Simulation summary

gaseous HfCpH2, name: (cyclopentadienyl)dihydridohafnium; ωB97M-V//ωB97X-D3(BJ); Hf 5d contribution to the hole orbital after ionisation without geometry relaxation: 69 %; Hf 6s contribution to the hole orbital after ionisation without geometry relaxation: 18 %; C 2p contribution to the hole orbital after ionisation without geometry relaxation: 6 %; proportion of the orbital vacated on vertical ionisation lying outside the occupied shells of the free atoms: 6 %; r_rms (ionized orbital, vertical ionization): 1.6 angstrom
gaseous HfHF2, name: difluorohydridohafnium; ωB97M-V//ωB97X-D3(BJ); Hf 5d contribution to the hole orbital after ionisation without geometry relaxation: 58 %; Hf 6s contribution to the hole orbital after ionisation without geometry relaxation: 34 %; proportion of the orbital vacated on vertical ionisation lying outside the occupied shells of the free atoms: 7 %; r_rms (ionized orbital, vertical ionization): 1.6 angstrom
gaseous Hf(SH), name: (sulfanyl)hafnium; ωB97M-V//ωB97X-D3(BJ) (remark: spin-contaminated); Hf 5d contribution to the hole orbital after ionisation without geometry relaxation: 77 %; Hf 6s contribution to the hole orbital after ionisation without geometry relaxation: 12 %; proportion of the orbital vacated on vertical ionisation lying outside the occupied shells of the free atoms: 9 %; r_rms (ionized orbital, vertical ionization): 1.5 angstrom
gaseous HfF(NMe2)2, name: bis(dimethylamido)fluorohafnium; ωB97M-V//ωB97X-D3(BJ); Hf 5d contribution to the hole orbital after ionisation without geometry relaxation: 57 %; Hf 6s contribution to the hole orbital after ionisation without geometry relaxation: 38 %; proportion of the orbital vacated on vertical ionisation lying outside the occupied shells of the free atoms: 4 %; r_rms (ionized orbital, vertical ionization): 1.7 angstrom
gaseous Hf(OEt)3, name: triethoxohafnium; ωB97M-V//ωB97X-D3(BJ); Hf 5d contribution to the hole orbital after ionisation without geometry relaxation: 54 %; Hf 6s contribution to the hole orbital after ionisation without geometry relaxation: 41 %; proportion of the orbital vacated on vertical ionisation lying outside the occupied shells of the free atoms: 4 %; r_rms (ionized orbital, vertical ionization): 1.7 angstrom
gaseous HfCp2H, name: bis(cyclopentadienyl)hydridohafnium; ωB97M-V//ωB97X-D3(BJ); Hf 5d contribution to the hole orbital after ionisation without geometry relaxation: 68 %; C 2p contribution to the hole orbital after ionisation without geometry relaxation: 13 %; Hf 6s contribution to the hole orbital after ionisation without geometry relaxation: 13 %; proportion of the orbital vacated on vertical ionisation lying outside the occupied shells of the free atoms: 4 %; r_rms (ionized orbital, vertical ionization): 1.8 angstrom
gaseous HfCl2(OEt), name: dichloro(ethoxo)hafnium; ωB97M-V//ωB97X-D3(BJ); Hf 5d contribution to the hole orbital after ionisation without geometry relaxation: 59 %; Hf 6s contribution to the hole orbital after ionisation without geometry relaxation: 34 %; proportion of the orbital vacated on vertical ionisation lying outside the occupied shells of the free atoms: 7 %; r_rms (ionized orbital, vertical ionization): 1.6 angstrom